First-principles data

According to TASK, interstitial K near the interface of HfO2/SiO2 on Si(001) (model 2) (3.2 Å into the amorphous SiO2 from interface 4, the lower (001) face of Si against SiO2, bonded to 5 O at charge +1) (remark: one site in one model; shallow levels aren't counted) has a defect charge stable across the Si bandgap of 1 e.
At the TASK level, interstitial oxygen near the interface between SiO2 and Si(110) (0.3 Å into the amorphous SiO2 from interface 1, bonded to 2 Si at charge 0) (remark: one site in one model; shallow levels aren't counted; the defect moves or rebonds away from this site) shows a defect charge stable across the Si bandgap of 0.00 e.